Q: What does transition-state theory on r2SCAN+rVV10 give for the reaction Ru(EtCp)(NC4H4) → C11H12NRu* + H* (by C-H scission; Ru(EtCp)(NC4H4) = (ethylcyclopentadienyl)(pyrrolyl)ruthenium) on W (110), bare (1.13 nm² slab cell, gas phase at 10 Pa) (remark: this method missed its lab check on sticking probabilities; crowded by its periodic images; the adsorbed molecule has a nearly broken bond; with estimated vibrations)?
A: The Arrhenius activation energy referenced to the adsorbed state at 250 °C is 1.36 eV, the log₁₀ of the Arrhenius prefactor for the surface reaction starting from the adsorbed state, in s⁻¹, at 250 °C is 13.0 and the lg(k/s⁻¹) for the reaction starting from the adsorbed state, 250 °C is -0.1.